Computed values

compound, system, method, remark, result
Nb_5 cluster on the clean wurtzite ZnO(10-10) surface, "most stable configuration found, no reaction with the surface", r2SCAN+rVV10, "this method missed its lab check; a larger cell may hold a lower, longer shape; rests on an intact structure that is metastable against reacting with the surface; the flat form isn't level", "energy released per atom when isolated adatoms aggregate into the cluster (positive if exothermic) 1.46 eV; adatom detachment energy (one atom, final state an isolated adatom) 1.72 eV; formation energy per metal atom (reference: bulk metal) 1.87 eV; mean adsorption energy per atom relative to free atoms (positive = exothermic) 4.89 eV; fragmentation energy into adsorbed clusters of 3 and 2 atoms 1.16 eV"
a 4-atom Sn cluster on Pt(111), "lowest form found, unreacted with the surface", RPBE, the same calculation in r2SCAN+rVV10 missed its lab check, "energy released per atom when isolated adatoms aggregate into the cluster (positive if exothermic) -0.26 eV; adatom detachment energy (one atom, final state an isolated adatom) -0.46 eV; mean adsorption energy per atom relative to free atoms (positive = exothermic) 4.25 eV; fragmentation energy into adsorbed clusters of 2 and 2 atoms -0.57 eV"